an extra Y atom in amorphous Ti35Al15N50, relaxed from the largest voids, mean over sites by r2SCAN meta-GGA (remark: a learned potential made the glass) -> atoms-in-molecules (AIM) charge on Y at the saddle of the easiest diffusion jump 1.92 e, Bader atomic volume of Y at the saddle point of the lowest-barrier jump 13.5 Å^3, magnetic moment of Y at the easiest hop's saddle 0 μ_B, nearest-neighbour distance of Y at the saddle point of the lowest-barrier hop 2.19 Å
amorphous oxide with a metal composition of In:Ga:Zn = 3:2:1, O atom (bonded to 2 Ga and 1 Zn; 3.62 Å from the defect) at an O vacancy (charge +2; the missing O was bonded to 2 In, 1 Ga and 1 Zn; nearest metals In at 2.3 Å, In at 2.3 Å, Ga at 2.3 Å, Zn at 2.4 Å and Ga at 3.6 Å) by r2SCAN meta-GGA (remark: not checked against measurements; a learned potential made the glass; includes a lasting rearrangement of the glass; without the cell's charged background, about 0.2 eV higher per unit of positive charge; with the core hole its sign may differ) -> O 1s BE shift (initial state only) vs. mean O BE of the defect-free film 0.36 eV, ΔEB(O 1s, initial state) with respect to the same site in the defect-free cell 0.05 eV
amorphous oxide with a metal composition of In:Ga:Zn = 5:1:3, O atom (bonded to 2 Ga and 1 Zn; 3.56 Å from the defect) at an O vacancy (charge 0; the missing O was bonded to 2 In, 1 Ga and 1 Zn; nearest metals In at 1.7 Å, In at 1.9 Å, Zn at 2.6 Å, Ga at 3.2 Å and Ga at 3.3 Å) by HSE06 on r2SCAN geometries (remark: such values missed their lab check; a learned potential made the glass) -> ¹⁷O quadrupole coupling constant (C_Q) -4.64 MHz
Co(0001): AlH2(acac)* -> AlH2* + acac*, acac: acetylacetonate by harmonic transition-state theory on rev-vdW-DF2 (remark: this method missed its lab check on barriers; the path may rise further; only an estimate, as no saddle converged; a reactant or product has no intact minimum) -> log10(kf/s⁻¹) at 200 °C 5.8, log10(kf/s⁻¹) at 300 °C 6.8, log10(kf/s⁻¹) at 400 °C 7.6, log10 of the reaction probability per gas-surface collision at 300 °C 0.0
In-Zn-O in the amorphous phase (In:Zn at. ratio 1:5), Zn atom (bonded to 4 O; 2.93 Å from the defect) at interstitial H (charge -1; as H on metal; nearest metals Zn at 1.7 Å, Zn at 1.7 Å, Zn at 2.9 Å, Zn at 3.1 Å and Zn at 3.2 Å) by r2SCAN meta-GGA (remark: such values missed their lab check; a learned potential made the glass; usually not the lowest form at this charge) -> ⁶⁷Zn quadrupole coupling constant (C_Q) -28.1 MHz, electric-field-gradient (EFG) asymmetry η 0.35
aqueous-phase acidic hydrolysis of the silicon–nitrogen bond by H3O⁺ in silicon nitride modeled as the Si(OH)3-NHSiH3 cluster, associative pathway, 4 additional explicit waters, etchant concentration 1 mol/L by LC-ωPBE-D3(BJ)/SMD//B3LYP-D4 (remark: this method missed its lab check) -> relative Gibbs energy of the pre-reactive complex (25 °C, separated reactants as zero) 19.8 kJ mol⁻¹, free energy of the Si–O bond-forming transition state TS1 relative to the isolated reactants at 25 °C 36.1 kJ mol⁻¹, Gibbs free energy of the first intermediate (adduct) relative to the separated reactants at 25 °C 10.7 kJ mol⁻¹, ΔG(IM2) relative to isolated reactants (adduct, T = 25 °C) 27.6 kJ mol⁻¹, G_rel of the 3rd TS (Si-N bond-breaking step, T = 25 °C, zero at isolated reactants) 34.3 kJ mol⁻¹, relative free energy of the product complex (PC) at 25 °C, with the sum of the isolated reactants set to zero -32.8 kJ mol⁻¹
B1 TaC, W_Ta–V_Ta complex, minimum-energy geometry along the jump path by r2SCAN meta-GGA (remark: a rival form or path lies close; not checked against measurements) -> defect relaxation volume -3.8 Å^3
β-Si3N4(0001) with 6.0 NH2 and 6.0 NH per nm², band of the twist of NH2 bonded to Hf and Si (mixed with the wag of NH2 bonded to Hf and Si; 2 modes per cell) at the reacting site after the step N-H* + HfCl4 → N-HfCl3* + HCl, 1.5 nm² cell by r2SCAN+rVV10 (remark: not checked against measurements; the product may have lower forms) -> IR intensity per cell with the field normal to the surface 14 km/mol
In-Ga-O in the amorphous phase (In:Ga at. ratio 1:5), O atom (bonded to 3 Ga at 1.85 to 1.87 Å) (the lower in coupling of 2 such), quenched structure 3, no defects by r2SCAN meta-GGA (remark: such values missed their lab check; a learned potential made the glass) -> ¹⁷O quadrupole coupling constant (C_Q) -3.75 MHz, electric-field-gradient (EFG) asymmetry η 0.84
O2_i molecule in a-In-Ga-Zn-O at an In:Ga:Zn atomic ratio of 1:1:2, averaged over sites adjacent to voids, EF at the CBM, relative to O2 gas by HSE06 (relaxed in HSE06) (remark: a learned potential made the glass; not checked against measurements, and a related check on crystals missed; without dispersion) -> formation energy in charge state -1 0.30 eV, formation energy in charge state -2 -0.27 eV
Ru [Fm-3m], in shear on (001) along [100], other stresses relaxed by r2SCAN meta-GGA (remark: past the first instability in r2SCAN) -> deformation energy (22.8% strain in shear) 458.7 meV/atom, deformation energy (23.6% strain in shear) 485.2 meV/atom, deformation energy (24.5% strain in shear) 510.2 meV/atom
aqueous conversion of [Ca(C2H5O7P2)(H2O)6]⁻ (distorted capped trigonal prismatic, singlet, ligand bound by 1 phosphoryl O, protonated at alcohol O and phosphoryl O) to [Ca(C2H5O7P2)(H2O)5]⁻ (pentagonal bipyramidal, singlet, ligand bound by 2 phosphoryl O, protonated at alcohol O and phosphoryl O), balanced by liquid water; ligand, in any protonation state: 1-hydroxyethane-1,1-diphosphonate by r2SCAN-D4/SMD//B3LYP-D4 with no outer waters (remark: not checked against measurements) -> standard-state Gibbs free energy change (25 °C) -2.0 kJ mol⁻¹
gaseous SiHI, name: iodosilylene by binary-encounter-Bethe (BEB) theory on G0W0 levels//ωB97X-D3(BJ) (remark: not checked against measurements) -> total electron impact ionisation cross-section at 70 eV 9.80 Å², total electron impact ionisation cross-section at 100 eV 8.82 Å², total electron impact ionisation cross-section at 200 eV 6.26 Å², total electron impact ionisation cross-section at 500 eV 3.38 Å², total electron impact ionisation cross-section at 1000 eV 1.97 Å²
reaction HfCp(NH)* → Hf(Cp)* + NH* on Hf/N-terminated HfN(100) by harmonic transition-state theory on RPBE//rev-vdW-DF2 -> log10(kf/s⁻¹) at 200 °C -9.8, log10(kf/s⁻¹) at 300 °C -5.8, log10(kf/s⁻¹) at 400 °C -3.0, log10 of the site-normalized backward rate constant in s⁻¹ at unit coverages, 300 °C 7.0
substitutional F at the O site in amorphous InGaZnO4, replacing O at a site with unrelaxed neighbours Ga at 1.93 Å, Zn at 1.95 Å, Ga at 1.97 Å by HSE06 hybrid DFT (remark: a learned potential made the glass; not checked against measurements; one site in one model) -> Fermi level, counted upwards from the conduction band minimum, at which the ion takes two electrons and parts into a neutral O vacancy and a distant ion (charge +1) 0.85 eV
parallel bilayer of H-WTe2 on HfS2 in AbC AbA stacking, stacking notation starts at the bottom, capitals mark anions, common in-plane lattice imposed on the layers by r2SCAN+rVV10 (remark: not checked against measurements; rough, as the gap is nearly or fully closed) -> interlayer separation measured between the facing planes of atoms 3.290 Å, Δφ (electrostatic potential in vacuum, above minus below) 285.9 mV, in-plane rigid-layer mode frequency 13.8 1/cm, interlayer breathing frequency ωLB in the rigid-layer model 26.1 1/cm, transferred electron density Δn (bottom layer → top layer) -7.96 ×10¹² cm⁻²